{"compound": "NH2/NH-terminated a-Si3N4 (4.3 and 4.3 nm⁻², respectively) versus OH-terminated a-SiO2 (4.1 nm⁻²)", "system": "initial uptake of HfCl4 after the inhibitor trimethoxy(propyl)silane (100 Pa; a layer with a one-molecule gap in each cell wherever it stays), precursor gas at 10 Pa", "method": "transition-state theory on rev-vdW-DF2//r2SCAN+rVV10 (no better than guessing on published processes)", "remark": "this method missed its lab check on sticking probabilities; first steps on ideal surfaces, not a film's selectivity; one patch of a glass that a learned potential made; the slab has a lower form; this approach missed its lab check on selectivity; uptake on Si3N4 may be too high", "base-10 logarithm of the uptake rate on Si3N4 normalized to that on SiO2 at 150 °C": 0.1, "base-10 logarithm of the uptake rate on Si3N4 normalized to that on SiO2 at 250 °C": 0.4, "base-10 logarithm of the uptake rate on Si3N4 normalized to that on SiO2 at 350 °C": 1.0}
{"compound": "chlorine at the coincidence-lattice interface of molybdenum (110) with the nitrogen-terminated (0001) face of WC-type TaN", "system": "A = 1.05 nm² per solute, coincidence lattice of 15:14 surface meshes, azimuthal rotation 0.4°, TaN strained by 1.4% and -0.7%", "method": "RPBE", "remark": "the same calculation in r2SCAN missed its lab check; an idealized interface, with no sites tried inside the TaN; the fracture surfaces are metastable", "change in Griffith work of interfacial separation per solute atom (Rice-Wang, negative if embrittling), solute on the TaN fracture surface [eV]": -5.35}
{"compound": "initially bare RuAl(110), after adsorbing 12.0 H per nm²", "system": "1.00 nm² cell", "method": "r2SCAN+rVV10", "remark": "r2SCAN+rVV10's magnetism here may be an artefact; this method missed its lab check on level shifts", "surface work function [eV]": 4.93, "Δφ vs. the unmodified surface [eV]": 0.10}
{"compound": "monoclinic ZrO2", "space_group": "P21/c", "system": "Cl on O's site next to interstitial H, charge 0, on the O site with 3 Zr at 2.05 to 2.16 Å", "method": "DFT-r2SCAN", "Bader partial charge q on one zirconium atom lying 2.0 Å from the defect center [e]": 2.52, "Bader partial charge q on one zirconium atom lying 2.1 Å from the defect center [e]": 2.61, "Bader partial charge q on one oxygen atom lying 2.4 Å from the defect center [e]": -1.35, "Bader partial charge q on one zirconium atom lying 2.6 Å from the defect center [e]": 2.59, "⟨q_Bader⟩ over 2 O atoms at 2.7 Å from the defect centre [e]": -1.30, "⟨q_Bader⟩ over 2 O atoms at 3.0 Å from the defect centre [e]": -1.29}